Computed values

## Sr₅RhAu₂ [C2/c]
DFT (r2SCAN) results
number of 4d electrons per rhodium atom in filled states: 9.2
occupied Rh 4d band centre relative to E_F: -1.57 eV
number of 5d electrons per gold atom in filled states: 9.9
occupied Au 5d band centre relative to E_F: -4.62 eV